Calculated properties

We ran HSE06+rVV10 on r2SCAN+rVV10 geometries on single Zn atom on freestanding 1T-PtSe2 monolayer with one Se vacancy in the top Se layer (where it lands from above, in a periodic sheet of 47 atoms) and found that its highest filled level relative to the vacuum (on the atom's side) is -5.62 eV and its lowest empty level relative to the vacuum (on the atom's side) is -4.66 eV. We ran HSE06 on an interstitial O2 molecule in amorphous In-Ga-Zn oxide (In:Ga:Zn = 3:2:1) (at a site beside a void where it rests at charge 0 as a triplet O2 molecule, with O bonded to Zn at 2.36 Å, and O bonded to no metal) (remark: a learned potential made the glass; not checked against measurements, and a related check on crystals missed; one site in one model) and found that its transition level below conduction band (0/-2) is 0.54 eV, its transition level below conduction band (0/-1) is 0.57 eV and its transition level below conduction band (-1/-2) is 0.51 eV. When a surface Mo atom (bonded to O and 10 Mo, and to O of the adsorbate; 1.1 Å below the adsorbate-free surface's top heavy atom) beside intact adsorbed tBuCOOH on (110) surface of molybdenum with a 2×1 superstructure of oxygen in threefold hollows at half-monolayer coverage (coverage 0.89 per nm²) is calculated with r2SCAN on r2SCAN+rVV10 geometries, the Bader charge of Mo (ground state) is 0.52 e and the Bader charge of Mo (with the core hole, counting its charge) is 0.09 e. We ran HSE06 ΔSCF on r2SCAN+rVV10 geometries on a surface O atom (bonded to Si, and to Si of the adsorbate; 0.3 Å below the adsorbate-free surface's top heavy atom; one of 2 alike) beside the adsorbed product of the step O-H* + O-Si(nPr)Cl2* → (O)2Si(nPr)Cl* + HCl (earlier: Si(nPr)Cl3 binds at O-H and loses Cl as HCl) on amorphous SiO2 with a surface OH density of 4.1 nm⁻² (coverage 0.69 per nm²) (remark: its lab check passed, but had no case like this; one small patch, and a learned potential made the glass; the surface is metastable, as it has a lower form; the product may have lower forms) and found that its core-level O 1s binding energy (from the vacuum level of the adsorbate-free surface, calibrated to one measured line) is 538.25 eV and its core-level O 1s binding-energy shift (relative to the substrate's own line) is 0.08 eV. When wurtzite Al0.67Sc0.33N doped with 8.33% B on the cation sites ((0001) film at -3% biaxial strain, one quasi-random Al28Sc16B4N48 cell, uniform polarization reversal through the layered hexagonal structure) is calculated with LDA (remark: the same calculation in r2SCAN+rVV10 missed its lab check; real films switch at far lower fields), the intrinsic coercive field from the path's steepest slope (forward) is 28.3 MV/cm and the intrinsic coercive field from the path's steepest slope (backward) is 27.0 MV/cm. We ran r2SCAN+rVV10 on the reaction Al* + 3 F* + 2 HNMe2(g) → AlF(NMe2)2(g) + 2 HF(g) at the added Al atom (originally bonded to 5 F) on AlF3/α-AlF3(01-12) with one AlF3 unit added (1.92 nm² cell) (remark: this method missed its lab check on which materials etch) and found that its overall reaction energy per atom removed is 5.52 eV. When a P atom (bonded to 3 H, and to Zn of the surface) of intact adsorbed PH3 on clean amorphous InGaZnO4 (coverage 0.86 per nm²) is calculated with HSE06 ΔSCF on r2SCAN+rVV10 geometries (remark: its lab check passed, but had no case like this; one small patch, and a learned potential made the glass), the core-level P 2p3/2 binding energy (from the vacuum level of the adsorbate-free surface, calibrated to one measured line) is 138.05 eV. When polar orthorhombic (Pca21) ZrO2 with uncompensated vacancies on 1.56% of the O sites ((111) film at -2% biaxial strain, Zr32O63 cell, single domain, axis 1 the long one and 3 along the polarization as counted from fluorite) is calculated with PBEsol (remark: not checked against measurements), the piezoelectric constant d33,f of a clamped film (along its normal) is -3.38 pm/V. When gaseous Ru(PF3)2⁺ (doublet, cation of: bis(trifluorophosphine)ruthenium) is calculated with ωB97X-D3(BJ), the Ru-P distance (center to ligand) is 2.147 Å and the P-Ru-P angle is 89 degrees. When gaseous SnMe3(NCO) (name: (isocyanato)trimethyltin) is calculated with ωB97X-D3(BJ), the Sn-C distance (center to ligand) is 2.122 Å, the Sn-N distance is 2.042 Å, the C-Sn-C angle is 114 degrees, the smallest C-Sn-N angle is 104 degrees and the largest C-Sn-N angle is 105 degrees. We ran PBEsol at r2SCAN's lattice on interstitial nitrogen in β-silicon nitride [P63/m] (charge 0, C1 but nearly Cs symmetry, local vibrational mode: the 2nd highest of 2, an asymmetric Si-N-Si stretch, in a phonon gap) (remark: its lab check passed, but had no case like this) and found that its harmonic wavenumber is 815 cm-1. We ran r²SCAN on a vacant silicon site in ditantalum silicide [I4/mcm] (remark: this method missed its lab check on diffusion in compounds) and found that its migration barrier (along c) is 1.42 eV and its activation energy of diffusion, formation plus migration (along c, stoichiometric crystal at 300 °C) is 4.14 eV. When an In atom (bonded to 6 O; 3.35 Å from the defect) at an O vacancy (charge +2; the missing O was bonded to 2 In and 1 Zn; nearest metals In at 2.1 Å, Zn at 2.2 Å, In at 2.6 Å, In at 3.3 Å and In at 3.4 Å) in non-crystalline In–Ga–Zn oxide with [In]:[Ga]:[Zn] = 10:1:1 is calculated with HSE06 on r2SCAN geometries (remark: such values missed their lab check, which had only other elements; a learned potential made the glass), the quadrupole coupling C_Q of ¹¹⁵In is 155 MHz. When a parallel bilayer of PtSe2 on HfSe2 midway between AbC AbC and AbC BcA stacking (sites lettered from the bottom, anions in capitals, strained to a common lattice) is calculated with r2SCAN+rVV10 (remark: not checked against measurements), the energy relative to AbC AbC stacking is 26.71 meV per unit cell, the interlayer spacing between the facing atomic planes is 3.239 Å and the electrostatic potential step (vacuum above minus below) is -21.2 mV. When dissociative electron attachment to gas-phase ICl3 yielding Cl⁻ and ICl2 is calculated with r2SCAN-D4//ωB97X-D3(BJ) (remark: not checked against measurements), the thermochemical threshold energy at 0 K is -1.97 eV. We ran ωB97M-V//ωB97X-D3(BJ) on gaseous Ti(OMe)4 (name: tetramethoxotitanium) and found that its O 2p share of the orbital emptied by vertical ionization is 79 %, its H 1s share of the orbital emptied by vertical ionization is 14 %, its C 2p share of the orbital emptied by vertical ionization is 5 % and its root-mean-square radius of the orbital emptied by vertical ionization is 2.1 Å. When a Ga atom (bonded to 4 O; 3.16 Å from the defect) at interstitial H (charge +1; as a hydroxyl; nearest metals In at 2.7 Å, Ga at 2.7 Å, In at 2.8 Å, In at 2.8 Å and Ga at 3.2 Å) in non-crystalline In–Ga–Zn oxide with [In]:[Ga]:[Zn] = 4:2:3 is calculated with r²SCAN (remark: not checked against measurements; a learned potential made the glass; without the cell's charged background, about 0.2 eV higher per unit of positive charge; with the core hole its sign may differ), the initial-state Ga 1s binding-energy shift (relative to its element's mean in the defect-free film) is 0.08 eV and the initial-state Ga 1s binding-energy shift (relative to the same atom without the defect) is 0.03 eV. We ran CCSD(T)//ωB97X-D3(BJ) on the gas-phase ion-pair formation e⁻ + SiH2Et → SiHEt⁺ + H⁻ + e⁻ (remark: not checked against measurements) and found that its thermochemical threshold energy at 0 K is 10.28 eV. We ran ωB97M-V//r2SCAN+rVV10 on the reaction Ge-H* + SiMe3(NMe2) → Ge-SiMe3* + HNMe2 (SiMe3(NMe2) = (dimethylamino)trimethylsilane) on Si0.5Ge0.5(100)-(2×1), with one H on each dimer atom (1.22 nm² cell) (remark: r2SCAN+rVV10 missed its lab check on barriers; one random arrangement of the alloy) and found that its activation barrier (from the adsorbed state) is 1.00 eV and its transition-state energy (relative to the separated reactants) is 0.46 eV. When the gas-phase dissociative electron attachment e⁻ + ZrH3Cl → ZrH2Cl⁻ + H is calculated with B2GP-PLYP-D3(BJ)//ωB97X-D3(BJ) (remark: not checked against measurements; a ground state's spin is unsure), the thermochemical threshold energy at 0 K is 1.99 eV. We ran r2SCAN+rVV10 on the reaction O(surface) + 2 HCl(g) → 2 Cl(surface) + H2O(g) on RuO2(110), bare before modification, with each of 3.4 O per nm² replaced by 2 Cl (1.18 nm² cell) (remark: not checked against measurements; its electronic state is in doubt) and found that its mean reaction energy (from zero up to this coverage) is -2.20 eV and its mean reaction energy (from 0.9 per nm² up to this coverage) is -2.13 eV. We ran rev-vdW-DF2 on CF on NH-covered TiN(111) (θ = 1 ML NH, next-layer N sites) (coverage 1.08 per nm², intact) (remark: an idealized termination; at best metastable, as a reacted form is lower in r2SCAN+rVV10; a bond of the surface opens) and found that its shortest bond from adsorbate C to surface Ti is 2.13 Å. When the reaction ZrOI(g) + e⁻ → ZrI⁺(g) + O⁻(g) + e⁻ is calculated with ωB97M-V//ωB97X-D3(BJ) (remark: not checked against measurements), the thermochemical threshold energy at 0 K is 12.77 eV. When the gas-phase reaction SnH3Ph → SnH2 + C6H6 is calculated with ωB97M-V//PBE0-D3(BJ) (remark: not checked against measurements), the activation enthalpy at 298 K (one step) is 222.2 kJ/mol, the Gibbs energy of activation at 298 K and 1 bar (one step) is 225 kJ/mol, the Gibbs energy of activation at 500 K and 1 bar (one step) is 227 kJ/mol and the Gibbs energy of activation at 700 K and 1 bar (one step) is 229 kJ/mol. We ran r2SCAN ΔSCF on r2SCAN+rVV10 geometries on a surface In atom (bonded to 3 P, and to F of the adsorbate; 0.3 Å below the adsorbate-free surface's top heavy atom) beside reacted XeF2 (split into Xe (with no bond to the surface), F (on P) and F (on In)) on clean InP(110) surface (coverage 0.68 per nm²) (remark: its lab check passed, but had no case like this; other products may be lower) and found that its core-level In 3d5/2 binding-energy shift (relative to the substrate's own line) is -0.19 eV, its initial-state part of the In 3d5/2 shift (relative to the substrate's own line) is -0.58 eV and its final-state (screening) part of the In 3d5/2 shift (relative to the substrate's own line) is 0.39 eV. We ran RPBE//PBE0-D3(BJ) on the gas-phase reaction cyclo[C(CH3)(SiI3)CHCHCHCH] → cyclo[C(CH3)(SiI2)CHCHCHCH] + I (remark: not checked against measurements) and found that its reaction enthalpy at 298 K is 230.3 kJ/mol. We ran ωB97M-V//ωB97X-D3(BJ) on the gas-phase dissociative electron attachment e⁻ + SiF3(Me-amd) → SiF3 + Me-amd⁻ (Me-amd: N,N'-dimethylacetamidinato) (remark: not checked against measurements) and found that its thermochemical threshold energy at 0 K is 3.11 eV. We ran harmonic transition-state theory on RPBE//rev-vdW-DF2 on the reaction Ta((CH3)3CN)(N(CH3)2)3* → Ta((CH3)3CN)(N(CH3)2)2* + N(CH3)2* on Si-terminated TaSi2(10-12) and found that its log10 of the backward rate constant in s⁻¹ (300 °C, per site at unit coverages) is -2.3 and its log10 of the reaction probability per collision from the gas (300 °C) is -18.5. When an ordered monolayer of the carboxylic acid C9H18O2 (R-COOH → RCOO* + ½ H2, R = octyl) on bare Ag(111) (4.63 molecules per nm², 1 per cell) is calculated with BEEF-vdW on rev-vdW-DF2 geometries (remark: not checked against measurements), the reaction energy per molecule (from the uncoated surface and the gas, negative if favourable) is -0.48 eV and the work function of the uncoated surface is 4.65 eV. When the gas-phase dissociative ionization e⁻ + Ta(tBu)F4 → Ta(tBu)F3 + F⁺ + 2 e⁻ is calculated with r2SCAN-D4//ωB97X-D3(BJ) (remark: not checked against measurements), the thermochemical threshold energy at 0 K is 23.69 eV. We ran RPBE//rev-vdW-DF2 on Ru(EtCp)2 adsorbed on Ru(0001) precovered with 7.5 O per nm² (1.59 nm² cell) (remark: the same calculation in rev-vdW-DF2 missed its lab check on clean surfaces) and found that its adsorption energy (negative if bound) is 0.76 eV and its change in adsorption energy from the clean surface (positive if weaker) is 0.18 eV. We ran ωB97M-V//PBE0-D3(BJ) on the gas-phase reaction Hf(NCO)(OMe)3 → Hf(OMe)3 + NCO (remark: not checked against measurements) and found that its bond dissociation enthalpy at 298 K is 527.0 kJ/mol, its Gibbs energy of reaction at 298 K and 1 bar is 467 kJ/mol, its Gibbs energy of reaction at 500 K and 1 bar is 423 kJ/mol and its Gibbs energy of reaction at 700 K and 1 bar is 380 kJ/mol.